| crystal | space group | system | functional | remark | result |
|---|---|---|---|---|---|
| tetragonal AgCuAl₂Te₄(100) slab | I-42m | film thickness 12.1 Å | DFT (PBEsol) | - | VBM depth below vacuum 5.0 eV |
| monoclinic ordered La₄PtSeTe₁.₅S₀.₅ | C2/m | - | HSE06 hybrid DFT | doubtful: it includes the strain energy of another functional's geometry | heat of formation -1.8 eV per atom |
| Pd3AgZn | C2/m | neutral Ag-on-Zn antisite, 30-atom cell, from the pure elements | SevenNet-l3i5 (machine-learned potential) | - | E_form 1.4 eV |
| hexagonal Hf₄AlC₂Se | P-6m2 | - | r2SCAN meta-GGA | - | heat of formation -1.1 eV per atom |
| cubic Rb₂NaRuF₆(110) slab | Fm-3m | film thickness 6.0 Å | HSE06 hybrid DFT | - | calculated electronic band gap 2.8 eV |
| tetragonal NbW | P4/nmm | - | vdW-DF3-opt2 | - | density of states N(E) averaged over approximately EF ± 0.4 eV 0.659 states/eV per atom |
| rhombohedral Nb₂AuC | R3m | - | PET-OMat-S (machine-learned potential) | - | G_VRH 63.15 GPa; Young's modulus E in the Hill approximation 169.0 GPa; elastic stiffness constant C11 261.4 GPa; elastic stiffness constant C12 106.6 GPa; elastic stiffness constant C13 145.2 GPa; elastic stiffness constant C33 253.8 GPa |
| Cu2Sn3 | R-3c | (0001) surface, 7.9 Å film | BEEF-vdW | doubtful | density of states N(E) averaged over approximately EF ± 0.2 eV 0.609 states/eV per atom |
| HfSn4S6Se4 | P3m1 | neutral S vacancy (site 3 of 6), 45-atom cell | HISS+SOC | - | calculated maximum gap around the Fermi energy 1.140 eV; calculated highest occupied to lowest unoccupied eigenvalue gap 1.140 eV |
| orthorhombic Sc₂ZnAl₃ | Pmm2 | Zn-site Li, doped with 12.5% lithium | MVS | - | density of states N(E) averaged over approximately EF ± 0.4 eV 0.435 states/eV per atom |
| tetragonal Ni₅GaAs | P4/mmm | As-site Si, substitution level 1/4 | r2SCAN meta-GGA | - | unit-cell parameter a 3.627 Å; unit-cell parameter c 6.283 Å; mean dopant-site bond length (CN = 8) 2.278 Å; relative change in volume per atom -0.813 % |
| Zr3CN2 | P-6m2 | neutral C interstitial, 36-atom cell, from the pure elements | r2SCAN+SOC | doubtful: it includes the strain energy of another functional's geometry | E_form 3.5 eV |